At the r²SCAN level, GdBiS3 [R3c] shows an elongation of the equilibrium shape of 1.
According to the study of doping limits (r²SCAN, against HSE06's band edges), NaInTe2 [I-42d] has a n-type doping limit below the conduction-band bottom of 0.32 eV.
According to HSE06, Ba24Sn7SiO40 [I-4m2] has a calculated band gap of 3.1 eV.
At the r²SCAN level, Y2(CN2)3 (yttrium carbodiimide) [C2/m] shows a formation energy of -0.9 eV per atom.